Computed values

Within r2SCAN, the (102) surface of ZrVZn4 (P4/mmm) is found to have a surface energy of 1.6 J/m².
Within an optimally tuned hybrid (PBE-based, with a spin-orbit correction), Th₃SbN₃ (C2/m) is found to have a calculated excess of the least direct gap over the band gap, by the optimally tuned hybrid of 0.21 eV.
a Cd₄Se₃S(010) slab (Pmn2₁) was studied in r²SCAN+rVV10, where its semilocal electron affinity equals 4.82 eV and its semilocal ionisation energy equals 6.07 eV.
The Hᵢ defect in NiB₃₂As₃₂ (P4̄3m) was studied in the study of a defect in DD-RSH-CAM (with r²SCAN's lattice and size correction), where its formation energy of interstitial H⁺ at the valence-band top, from H2 gas, by DD-RSH-CAM equals 1.37 eV.
Ga₂InMnO₆ (P1̄) was studied in HSE06, where its largest atomic moment equals 3.33 μB, its magnetisation equals 0.00 T and its lead of parallel spins over the best other order equals -1 meV per magnetic atom.
Within r2SCAN, AlGa₂₆NbTi₈BaO₅ (I4mm) is found to have an energy of formation of -0.9 eV per atom.
Within r²SCAN+rVV10, the neutral V_Cd defect in Cd₂CuTlS₄ (Pmn2₁) is found to have a change of the net moment by a vacancy of 0.00 μB.
Within r2SCAN, LaAs2P3 (P21/m) is found to have a bulk modulus of 47 GPa.
Within HSE06, Ba4Sc2Si2O11 (R-3m) is found to have a calculated band gap of 5.9 eV.
Within r2SCAN, Mg₃Li₄O₅ (R3̄m) is found to have an energy of formation of -2.5 eV per atom.
B10O9N4 (P-6) was studied in r2SCAN, where its density equals 1.89 g/cm³, its energy above competing phases equals 16 meV/atom and its cohesive energy equals 6.76 eV/atom.
Within r²SCAN+rVV10, KV2Mo2O8(AsO4) (P-1) is found to have a shear modulus of 31 GPa and a Young's modulus of 68 GPa.
Within r²SCAN+U, Ti₆Fe₆Zn₁₁O₃₂ (R32) is found to have a bulk modulus of 171 GPa.
The (0001) surface of HfC3 (P-3) was studied in r2SCAN (remark: on (0001), next to C), where its energy of H2O's fragments side by side in r2SCAN equals 1.52 eV.
a Be₆KI₁₃(43̄1̄1) slab (R3̄) was studied in r²SCAN+rVV10, where its surface energy equals 0.2 J/m².
Ti₂₅Hf₈Si₁₅ (I422) was studied in r2SCAN, where its shear modulus equals 93 GPa and its Young's modulus equals 229 GPa.
A neutral N vacancy in Sr24B7N23 (P4mm) (N-rich) was studied in r2SCAN, where its defect formation energy equals 0.5 eV.
Within r2SCAN, WTi₂HfC₄ (P6₃/mmc) is found to have a net moment of 0.0 μB per atom.
Within DD-r²SCANH, Al₂MgCaLi₂N₄ (P2₁/c) is found to have an excess of the least direct gap over the band gap by DD-r2SCANH of 0.03 eV.
Sn2SeS (Pmc21) was studied in HSE06, where its calculated least direct gap equals 1.20 eV and its calculated band gap with spin-orbit coupling equals 0.84 eV.
Within r2SCAN, the (10-10) surface of ScZr2TaSnC3 (P63mc) is found to have a surface energy of 1.8 J/m².
Within r2SCAN, a SnY₂Sb(131) slab (Cmcm) is found to have a surface energy of 0.9 J/m².
Within r2SCAN, the Hᵢ defect in Mg₂CuO₃ (C2/m) is found to have a volume that one added H atom takes up of 5.5 Å³ and a change of the cell's net moment with one H atom added of 1 μB.
Within r2SCAN, the neutral V_Si defect in Si₇C₇H₉ (C2/m) is found to have a change of the net moment by a vacancy of 0.00 μB.
Within an optimally tuned hybrid with spin-orbit coupling, InZn₂AsTe₂ (P3m1) is found to have a calculated band gap of 1.3 eV.
Within HSE06, ZrCuKTe₃ (Cmcm) is found to have a calculated least direct gap of 0.17 eV and a calculated band gap with spin-orbit coupling of 0.00 eV.
Within r²SCAN+rVV10, HfCa₃P₂Se₂ (Cmmm) is found to have an energy of formation of -1.8 eV per atom.
Within r²SCAN+D4, BiScO₄H₂ (Cm) is found to have a volume of 12 Å³ per atom.
Yb2NiZnSn2 (Pmc21) was studied in r2SCAN, where its volume equals 21 Å³ per atom.
Ba2IrO4 (C2/c) was studied in r2SCAN, where its energy of formation equals -2.1 eV per atom.
Within r2SCAN, In₂Pt₂Ni₄N (P4/mmm) is found to have a shear modulus of 61 GPa and a Young's modulus of 165 GPa.
Within r2SCAN, the Oᵢ defect in InHf₅Sb₃ (P6₃/mcm) is found to have a binding energy of one added O atom of 4.09 eV, a volume that one added O atom takes up of 23.1 Å³ and a change of the cell's net moment with one O atom added of 0.00 μB.